1. Hf₂ZrGeSi₂N₈ (C2, no. 5): r2SCAN+rVV10 (remark: doubtful: it includes the strain energy of another functional's geometry) alloy formation enthalpy from the I212121 parent compounds HfGeSiN₄ and HfZrSiN₄ 40.69 meV/atom